{"compound": "rutile SnO2", "space_group": "P42/mnm", "system": "Al on Sn's site next to Nb on Sn's site, charge +1, spin 1/2, about Cs symmetry, nucleus: Sn with 6 O at 2.07 to 2.08 Å, 4.61 Å from the atom with the most spin", "method": "HSE06", "remark": "the isotropic part lacks core polarization", "principal ¹¹⁹Sn hyperfine value (smallest in size) [MHz]": 15.6, "principal ¹¹⁹Sn hyperfine value (middle in size) [MHz]": 15.6, "principal ¹¹⁹Sn hyperfine value (largest in size) [MHz]": 16.8}